Calculated properties

Compound  Space group  Method  Remark  Result
trigonal SrPbS2O8  P-3m1  r²SCAN+rVV10  doubtful  average electron effective mass 1.60 m₀
Ti6SeO5  P-62m  N12  without LO-TO splitting  highest optical phonon frequency at Γ 496 cm^-1
orthorhombic Sc2Y3AlN6  Cmmm  DD-PBE0  -  calculated lowest direct bandgap 1.179 eV
rhombohedral LaRhF6  R-3  N12  -  calculated lowest direct bandgap 2.105 eV